Calculated properties

When v_P (q = 0) in hexagonal HfRh6SiP3 (P-6, No. 174) (periodic cell with 33 atoms) is calculated with r²SCAN, the mean radial shift ⟨Δr⟩ of the defect's first neighbours (negative if inward) is 0.073 Å and the maximum host-atom displacement Δr_max is 0.469 Å.
When Ag_Cd in monoclinic CdInGaO4 (Cm, No. 8) (1-in-4 replacement) is calculated with PBEsol, the calculated E_gap (HOMO-LUMO) is 0.000 eV.
When Ga_Si in trigonal Ti4Si2CN (P-3m1, No. 164) (1-in-8 replacement) is calculated with HSE06 (remark: doubtful: it includes the strain energy of another functional's geometry), the substitution energy E_sub is -0.03 eV.
We ran rVV10 on Se_I (next to 1 Li and 2 Sc) in monoclinic LiScI4 (C2/m, No. 12) (1-in-24 replacement) and found that its substitution energy E_sub is 1.63 eV.
When Br_O in cubic perovskite BaMoO3 (Pm-3m, No. 221) (1-in-24 replacement) is calculated with r²SCAN (remark: doubtful: the cell's symmetry or starting geometry may have kept it from a lower structure), the avg. dopant–NN distance (2 neighbors) is 2.367 Å and the volume change per atom is 4.423 %.
We ran HSE06+D3 on Hf2TiSe6 (P-31m) and found that its calculated E_gap is 0.70 eV.
We ran PBEsol on Mn substituting for Co in CoPdNi2 (P4/mmm) (1 in 8) and found that its electronic density of states near the Fermi level (within about 0.4 eV) is 1.227 states/eV per atom, its spin polarization P close to the Fermi level is -49.00 %, its net magnetic moment of the simulation cell (spin only) is 27.63 Bohr magnetons and its largest atomic spin magnetic moment is 3.025 Bohr magnetons.
We ran PBEsol on TiWRu3Ni3 (P-4m2) and found that its cell volume per atom is 12.6 Å3/atom.
When In_Sn in orthorhombic CaCuSn (Pnma, No. 62) (1-in-8 replacement) is calculated with r2SCAN+SOC, the electronic density of states near the Fermi level (within about 0.4 eV) is 0.404 states/eV per atom.
We ran r2SCAN+D3(BJ) on monoclinic Ga2Se5 (C2/m, No. 12) and found that its B_0 is 23 GPa.
When Ga_Zn (next to 7 Ag, 2 Au and 3 Zn) in monoclinic Au2Ag5Zn4 (C2/m, No. 12) (1-in-12 replacement) is calculated with optB88-vdW (remark: doubtful: it includes the strain energy of another functional's geometry), the substitution energy E_sub is 0.21 eV.
When Mg substituting for In (site 7 of 7) in In7AlSb8 (P1) (1 in 14) is calculated with r²SCAN (remark: doubtful), the substitution energy E_sub is -0.03 eV.
We ran LDA on a (100)-oriented surface of tetragonal BaZn2Si2 (I4/mmm, No. 139) (8.9 Å thick layer) and found that its electron work function is 3.39 eV.
When bulk YTl3 (L1_2, Pm-3m) is measured, the band gap is 0 eV (a metal, no gap). We ran r²SCAN on the (111) surface of AuCu3-type YTl3 (Pm-3m) (8.1 Å film) and found that its calculated E_gap is 0.00 eV.
We ran PBEsol on monoclinic Ti2SiO6 (Cc, No. 9) and found that its cell volume per atom is 16.9 Å3/atom.
When a (100)-oriented surface of PbFCl-type NdSF (3.9 Å thick layer) is calculated with PBEsol, the ionization potential (IP) is 5.36 eV.